{"formula": "Ti11B24As(01-11) slab", "sg": "R-3m, no. 166", "xc": "DFT (r2SCAN)", "surface energy γ [J/m²]": 2.77}
{"formula": "AlSiCN(110) slab", "sg": "Pmn2_1, no. 31", "xc": "DFT (r2SCAN)", "surface energy γ [J/m²]": 2.47}
{"formula": "titanium zinc germanide Ti4ZnGe7", "sg": "I-4m2, no. 119", "case": "(001) slab", "xc": "DFT (r2SCAN)", "surface energy γ [J/m²]": 1.26}
{"formula": "scandium gallium oxide Sc3GaO6", "sg": "Ia-3, no. 206", "case": "(332) slab", "xc": "DFT (r2SCAN)", "surface energy γ [J/m²]": 1.22}
{"formula": "lanthanum hafnium nitride LaHfN2", "sg": "R-3m, no. 166", "case": "(10-14) slab", "xc": "DFT (r2SCAN)", "surface energy γ [J/m²]": 1.10}
{"formula": "barium titanium oxide BaTi5O11", "sg": "P2_1/c, no. 14", "case": "(010) slab", "xc": "r²SCAN+rVV10", "surface energy γ [J/m²]": 1.31}
{"formula": "Cd2SnSe4", "sg": "I-4", "case": "(001) surface", "xc": "r²SCAN+rVV10", "surface energy γ [J/m²]": 0.54}
{"formula": "barium bismuth iridium oxide Ba2BiIrO6", "sg": "R-3, no. 148", "case": "(11-20) slab", "xc": "DFT (r2SCAN)", "surface energy γ [J/m²]": 0.69}
{"formula": "silver beryllium tin sulfide Ag2BeSnS4", "sg": "I-42m, no. 121", "case": "(001) slab", "xc": "r²SCAN+rVV10", "surface energy γ [J/m²]": 0.69}
{"formula": "Ba-Cu-Zn compound BaCu2Zn3", "sg": "P6/mmm, no. 191", "case": "(20-21) slab", "xc": "r²SCAN+rVV10", "surface energy γ [J/m²]": 0.94}
{"formula": "paraelectric SbSI(201) slab", "xc": "r²SCAN+rVV10", "surface energy γ [J/m²]": 0.22}
{"formula": "hafnium nitride Hf4N3", "sg": "R3m, no. 160", "case": "(10-14) slab", "xc": "r²SCAN+rVV10", "surface energy γ [J/m²]": 2.35}
{"formula": "Cd5Se4S(001) slab", "sg": "I-4m2, no. 119", "xc": "DFT (r2SCAN)", "surface energy γ [J/m²]": 0.48}
{"formula": "Be2SnGeP4(112) slab", "sg": "I-4, no. 82", "xc": "DFT (r2SCAN)", "remark": "may be polar", "surface energy γ [J/m²]": 1.12}
{"formula": "Ba-Zn-Ga compound Ba3Zn2Ga", "sg": "C2/c, no. 15", "case": "(100) slab", "xc": "DFT (r2SCAN)", "surface energy γ [J/m²]": 0.51}
{"formula": "radium bismuth oxide Ra3Bi2O8", "sg": "R-3m, no. 166", "case": "(11-23) slab", "xc": "DFT (r2SCAN)", "surface energy γ [J/m²]": 0.53}
{"formula": "As3Se2", "sg": "R-3m", "case": "(01-15) surface", "xc": "rev-vdW-DF2", "surface energy γ [J/m²]": 0.28}
{"formula": "PbSnTe2", "sg": "P4/mmm", "case": "(110) surface", "xc": "DFT (r2SCAN)", "surface energy γ [J/m²]": 0.20}
{"formula": "Rh5Pt2", "sg": "I4/mmm", "case": "(105) surface", "xc": "DFT (r2SCAN)", "surface energy γ [J/m²]": 2.22}
{"formula": "BaAl2O(BO3)2(0001) slab", "sg": "R32, no. 155", "xc": "DFT (r2SCAN)", "surface energy γ [J/m²]": 0.77}
{"formula": "RaNi2Zn", "sg": "Pmma", "case": "(001) surface, no spin", "xc": "DFT (r2SCAN)", "surface energy γ [J/m²]": 0.24}
{"formula": "Gd-Pt-Sn compound GdPtSn", "sg": "P-62m, no. 189", "case": "(30-32) slab", "xc": "DFT (r2SCAN)", "surface energy γ [J/m²]": 1.14}
{"formula": "Ag2CuPSe4(001) slab", "sg": "I-4, no. 82", "xc": "DFT (r2SCAN)", "surface energy γ [J/m²]": 0.26}
{"formula": "Mn-Al compound Mn3Al", "sg": "Fm-3m, no. 225", "case": "(210) slab", "xc": "DFT (r2SCAN)", "surface energy γ [J/m²]": 1.75}